Calculations on SnWO5 (Cm) (at 2.5 GPa) with PBE0@PBE yield a calculated lowest direct band-gap energy E_dir of 4.830 eV.
Calculations on ordered Hg2SnS2.5Te0.5 (P3m1) (at 1 GPa) with DFT (r2SCAN) yield a volume strain ε_V of -1.452 %.
Calculations on Cu2InSb (P4/mmm) with DFT-PBEsol yield an atomic volume of 17.8 Å^3/atom.
Calculations on ordered Ge0.5Si0.5O2 (P21212) (+2.4% biaxial strain in the (100) plane, other dimensions held) with DFT-PBEsol yield a ⟨d_NN⟩ of 1.836 angstrom, a minimum first-shell coordination distance d_min of O of 1.811 angstrom and a longest O–X distance (X = first-shell neighbor) of 1.965 angstrom.
With DFT (r2SCAN), we obtain for a freestanding sheet of HfSn3Se6S2 (-1.5% biaxial strain in its plane) a strain energy E_s of 5.364 meV atom⁻¹ and an avg. in-plane σ_2D (tension > 0) of -1.385 N/m.
With MACE-MPA-0 (machine-learned potential), we obtain for ordered In0.5GaAl0.5O3 (Cm) (+1% uniaxial strain along [001]) a strain energy E_s of 0.765 meV atom⁻¹ and a tension-positive uniaxial stress of 2.123 GPa.
With PW91, we obtain for MnCo3PbGa3 (R3) (-2% biaxial strain in the (0001) plane) a largest on-site spin moment of 3.015 μB.
With SCAN, we obtain for PtNi5Al2 (R-3m) (at 6 GPa) an electronic DOS in a window of about ±0.2 eV centered on the Fermi energy of 0.704 states/eV per atom.